Calculated properties

r²SCAN gives an O atom (bonded to 2 Ga and 1 Zn; 3.04 Å from the defect) at interstitial H (charge -1; as H on metal; nearest metals Zn at 1.7 Å, Zn at 1.7 Å, In at 2.6 Å, Ga at 3.3 Å and Zn at 3.3 Å) in non-crystalline InGaZnO4 (remark: not checked against measurements; a learned potential made the glass; usually not the lowest form at this charge; without the cell's charged background, about 0.2 eV higher per unit of positive charge; with the core hole its sign may differ) an initial-state O 1s core-level binding energy shift relative to the O average in the defect-free film of 0.13 eV and an initial-state contribution to the O 1s binding energy shift, referenced to the same atom with no defect present of 0.04 eV.

r²SCAN gives an O atom (bonded to 2 In and 2 Zn; 2.68 Å from the defect) at an O vacancy holding two H (charge 0; as two H on metals; the missing O was bonded to 2 In and 1 Ga; nearest metals Ga at 1.8 Å, In at 2.1 Å, Zn at 3.0 Å, In at 3.2 Å and Zn at 3.4 Å) in amorphous phase of In-Ga-Zn-O with 5:1:6 cation stoichiometry (remark: not checked against measurements; a learned potential made the glass; includes a lasting rearrangement of the glass; with the core hole its sign may differ) an initial-state O 1s core-level binding energy shift relative to the O average in the defect-free film of -0.09 eV and an initial-state contribution to the O 1s binding energy shift, referenced to the same atom with no defect present of -0.28 eV.